[DFT (PBEsol)] hexagonal Ge2SiTi6 (space group P-62m): resistivity at 300 K = 28.6 μΩ cm
[r2SCAN meta-GGA] stannite-type CuInS4Zn2, under uniaxial strain of +2.4% in the [110] direction, other dimensions fixed: energy relative to the unstrained cell = 4.466 meV/atom, uniaxial stress, positive in tension = 2.879 GPa
[B1WC] cubic CaO3Si perovskite (space group Pm-3m), (110) in-plane biaxial strain of +1.5%: lowest optical phonon at the zone centre (negative if imaginary) = 203.3 cm⁻¹
[r2SCAN+rVV10] NiAs-type TiAs (space group P63/mmc), at 6 GPa: volume = 16.8 Å³/atom
[r2SCAN+SOC] monoclinic CaGaPt2Sr (space group C2): volume = 22.4 Å³/atom
[MS-B86bl] monoclinic Ge2NbSi2Ti (space group C2): density of states within about 0.2 eV of the Fermi level = 0.287 states/eV per atom
[PET-OMAD-S (machine-learned potential)] orthorhombic MgRhZn (space group Amm2), (100) in-plane biaxial strain of +3%: lowest optical phonon at the zone centre (negative if imaginary) = 81.04 cm⁻¹
[optB88-vdW] monoclinic ordered YAgSe1.5S0.5 (space group Cm), external pressure of 4 GPa: volume = 23.4 Å³/atom